First-principles data

O-deficient, Al-doped monoclinic Hf0.75Zr0.25O2 (P21/c), 12.5% of cation sites holding Al and 3.12% of O sites empty for charge neutrality, unstressed, disorder represented by a single Hf21Zr7Al4O62 quasirandom cell / r2SCAN+rVV10 (remark: not checked against measurements) / total energy difference with respect to the polar Pca2_1 polymorph -48.1 meV per formula unit
clean W(110), W atom (bonded to 6 F) of intact adsorbed WF6, coverage = 0.88/nm2 / r2SCAN on r2SCAN+rVV10 geometries (remark: at best metastable, as a reacted form is lower) / atoms-in-molecules (AIM) charge on W in the ground state 2.58 e / Q_Bader of W (final state, incl. core-hole charge) 2.21 e / change in adsorbate Bader electron population from the ground state to the core-hole state (overestimates electron transfer) 1.22